First-principles data

crystal, symmetry, case, theory, remark, result
Ag6Ba2GaMg, No. 166, -, r2SCAN, "metallic, and in good metals electrons carry most of the heat", bulk over shear modulus 3.37; longitudinal sound speed 3.18 km/s; transverse sound speed 1.47 km/s; mean sound speed 1.65 km/s; Debye temperature 166 K; minimum lattice thermal conductivity 0.39 W/(m K)
F7LaPt, No. 14, -, r2SCAN, -, elastic constant (C11) 84.8 GPa; elastic constant (C12) 25.1 GPa; elastic constant (C13) 40.0 GPa; elastic constant (C22) 42.5 GPa; elastic constant (C23) 32.4 GPa; elastic constant (C33) 71.8 GPa
HfCrFe, Imma, -, r2SCAN, -, mean spins with what they induce (Cr) 1.66 μB; mean spins with what they induce (Fe) 1.61 μB
Al9Pt2Y, No. 141, -, r2SCAN, -, formation energy -0.56 eV/atom
C10H6Cl6N2Zn, P-4b2, -, r²SCAN + SOC, -, r2SCAN gap with the coupling 3.41 eV
CN3Zr4, No. 221, -, r2SCAN, -, mean Bader charge (Zr) 2.00 e; mean Bader charge (C) -2.16 e; mean Bader charge (N) -1.95 e
ordered W2.5Mo0.5Cr2, No. 123, -, r2SCAN, -, absorption of a small sphere in water (400 to 700 nm) 8.9 μm²/μm³; absorption of a small sphere in water (700 to 1350 nm) 3.5 μm²/μm³
FeGaIrO6, No. 163, -, r²SCAN+U, -, mean Bader basin volume (Fe) 7.9 Å³; mean Bader basin volume (Ga) 6.8 Å³; mean Bader basin volume (Ir) 10.5 Å³; mean Bader basin volume (O) 11.4 Å³
PaSb2Se6Tl2, No. 12, Sb-121 Moessbauer spectrometry, r²SCAN+rVV10, -, isomer shift against InSb (Sb) -7.98 mm/s; quadrupole coupling (Sb) 1.21 mm/s; field gradient Vzz (Sb) -2.75 ×10²¹ V/m²; field gradient's asymmetry (Sb) 0.03
Sr2YCu2NbO8, P4/mmm, -, r2SCAN, -, bulk modulus 150 GPa
F6PaTl, No. 166, -, r2SCAN, -, volume 18.7 Å³/atom
Cr4IrV5, No. 123, -, r2SCAN, -, unscreened plasma energy of free electrons 4.13 eV; least unscreened plasma energy over polarisations 3.11 eV; lowest plasmon 10.67 eV; sunlight absorbed by an opaque piece 41 %; daylight through a 10 nm film 13 %; width of hyperbolic range 0.00 eV
Ag2SSe2Sn, No. 36, -, r²SCAN+rVV10 shifted to the HSE06 gap, -, refractive index at long wavelengths 2.90; electronic permittivity 8.39; refractive index at 589 nm 2.95; birefringence at long wavelengths 0.072; birefringence at 589 nm 0.786; onset of direct absorption at 1 per μm 0.90 eV
AgAl3La, No. 107, -, r2SCAN, -, states at the Fermi level per eV per atom of its element (La 5d) 0.48; states at the Fermi level per eV per atom of its element (La 4f) 0.053; states at the Fermi level per eV per atom of its element (Ag 4d) 0.037; states at the Fermi level per eV per atom of its element (Al 3p) 0.18
MgNi2O4, No. 12, -, r²SCAN+U, -, elastic constant (C44) 59.4 GPa; elastic constant (C55) 58.6 GPa; elastic constant (C66) 78.8 GPa; elastic constant (C15) -28.4 GPa; elastic constant (C25) 31.8 GPa; elastic constant (C35) -1.6 GPa
orthorhombic ZnSnN2, Pna21, -, r2SCAN, -, nearest neighbours (Zn–N) 2.05 Å; nearest neighbours (Sn–N) 2.06 Å